Compound & Space group & Case & Functional & Remark & Result \\
\hline
Ru11Rh & Amm2 & -2.4% biaxial strain in the (010) plane & r²SCAN+D3(BJ) & - & density of states within about 0.4 eV of the Fermi energy 0.758 states/eV per atom; E$_{strained}$ − E$_{unstrained}$ 36.48 meV/atom; average in-plane stress (σ$_{xx}$ + σ$_{yy}$)/2 (tensile > 0) -18.78 GPa \\
Li8WO6 & R-3 & - & DFT-r2SCAN & doubtful & density of states within about 0.4 eV of the Fermi energy 0.440 states/eV per atom \\
SnReS$_3$Se & P3m1 & - & PBE+D3(BJ) & - & density of states within about 0.4 eV of the Fermi energy 0.422 states/eV per atom \\
SnMoS$_2$Se$_2$ & P3m1 & - & r²SCAN+rVV10 & - & density of states within about 0.4 eV of the Fermi energy 0.168 states/eV per atom \\
CaZrNi$_{10}$ intermetallic & P6/mmm & - & DFT-PBEsol & - & density of states within about 0.4 eV of the Fermi energy 1.177 states/eV per atom; spin polarization ratio near the Fermi energy -31.13 %; largest single-site spin moment (m$_{max}$) 0.351 μ_B \\
zirconium titanium platinum silicide ZrTi$_6$PtSi$_8$ & Pm & under 5 GPa pressure & DFT-r2SCAN & - & density of states within about 0.4 eV of the Fermi energy 0.464 states/eV per atom \\
Os$_2$B$_3$C & Pmn2$_1$ & under 8 GPa pressure & DFT (LDA) & - & density of states within about 0.4 eV of the Fermi energy 0.365 states/eV per atom \\
Fe2Pt3 & R-3m & spins ferromagnetic & r²SCAN+rVV10 & - & density of states within about 0.4 eV of the Fermi energy 0.740 states/eV per atom; spin polarization ratio near the Fermi energy -26.17 %; largest single-site spin moment (m$_{max}$) 2.916 μ_B \\
hafnium antimonide Hf$_2$Sb & P4/nmm & - & rVV10 & - & density of states within about 0.4 eV of the Fermi energy 0.737 states/eV per atom \\
Te & Cmmm & - & PBE+D3(BJ) & - & density of states within about 0.4 eV of the Fermi energy 0.581 states/eV per atom; total-energy difference E − E_P3121 24.24 meV/atom \\
ruthenium cobalt nickel silicide Ru$_2$CoNiSi$_8$ & Cm & - & DFT-PBE & - & density of states within about 0.4 eV of the Fermi energy 0.297 states/eV per atom \\
MoAl2 & I41/amd & at 6 GPa & DFT-PBE & doubtful: the average over energy may be far from the value at the Fermi level itself, and can even change the other way & density of states within about 0.4 eV of the Fermi energy 0.755 states/eV per atom \\
titanium tantalum niobium carbide TiTa$_4$NbC$_6$ & Cm & uniaxial ε_[010] = -4.5%, ε$_⊥$ = 0 & DFT-PBE & - & density of states within about 0.4 eV of the Fermi energy 0.304 states/eV per atom; E$_{strained}$ − E$_{unstrained}$ 45.62 meV/atom; uniaxial stress σ (positive in tension) -30.47 GPa \\
NbTi3O8 & Pmm2 & - & LAK & - & density of states within about 0.4 eV of the Fermi energy 0.478 states/eV per atom \\
Sn$_5$Zn$_3$S$_7$Se & P3m1 & keeping the Cd$_5$Zn$_3$S$_7$Se lattice & DFT (LDA) & - & density of states within about 0.4 eV of the Fermi energy 0.216 states/eV per atom \\
zirconium platinum selenide ZrPt$_3$Se$_8$ & C2/m & uniaxial ε_[001] = +3%, ε$_⊥$ = 0 & PBE+D3(BJ) & - & density of states within about 0.4 eV of the Fermi energy 0.256 states/eV per atom; E$_{strained}$ − E$_{unstrained}$ 6.937 meV/atom; uniaxial stress σ (positive in tension) 3.405 GPa \\